| Crystal | Symmetry | Functional | Remark | ΔE_mix vs. Pm-3m YAl and Pm-3m ScAl [meV atom⁻¹] |
|---|---|---|---|---|
| Al4ScY3 | Im-3m | HSE03 | doubtful: it includes the strain energy of another functional's geometry | 24.87 |